Simulation summary

Task: estimate the PBEsol result for AlLa2O6Sc (#123) (at 10 GPa) (remark: doubtful).
Answer: direction-averaged hole mass mh (harmonic mean) 0.965 m₀

Task: estimate the vdW-DF-C09 result for ZrPbTe4 (Cmc21) (on the lattice of ZrGeTe4).
Answer: average DOS within approximately ±0.4 eV of the Fermi level 0.243 states/eV per atom

Task: estimate the PET-MAD-S 1.6 (machine-learned potential) result for PbSSnTe (#12) (+1% uniaxial strain along [010]).
Answer: energy relative to the unstrained structure 0.440 meV/atom and longitudinal stress in uniaxial tension (+) or compression (−) 0.474 GPa

Task: estimate the PW91 result for Na3As-type sodium phosphide (on the lattice of Na3As).
Answer: computed bandgap 0.3 eV

Task: estimate the GW (G₀W₀@PBEsol) result for GeSeSnTe (#6) (+3.6% shear strain between [100] and [010]).
Answer: computed bandgap 0.7 eV

Q: What does PBE give for Co4SiSb2 (I4/mcm)?
A: The volume per atom is 14 Å³/atom.

Q: What does PBEsol give for Gd2O2Te (gadolinium oxytelluride) (#139) (on the lattice of La2O2Te)?
A: The largest atomic spin magnetic moment is 6.888 Bohr magnetons.

Q: What does PBEsol give for Al3GaN4 (#221) (at 8 GPa)?
A: The lowest q = 0 optical phonon frequency ν_opt (minus sign if imaginary) is 233.6 cm^-1.